DFT results

When Mg on Hf's site next to Ta on Hf's site in monoclinic HfO2 in P21/c (charge 0, spin 1/2, about C1 symmetry, nucleus: Ta with 7 O at 1.88 to 2.27 Å, part of the defect, 3.72 Å from the atom with the most spin) is calculated with HSE06 (remark: this charge is never the stable one), the local spin population from Voronoi analysis is -0.001 electrons, the l = 0 projected spin population in the atom's PAW sphere is -0.001 electrons and the d-orbital spin population in the atom's PAW sphere is -0.001 electrons.
We ran PBEsol on HSE06 geometries on B at the C position paired with Ge at the Si position in 4H-SiC (4H polytype, charge +1, spin 1, on the hexagonal site of Si and the quasi-cubic site of C, about C1 symmetry, nucleus: Si with 3 C at 1.87 to 1.89 Å and 1 B at 1.99 Å, 1.99 Å from the atom with the most spin) (remark: the ground state is unsure) and found that its local spin population from Voronoi analysis is 0.070 electrons.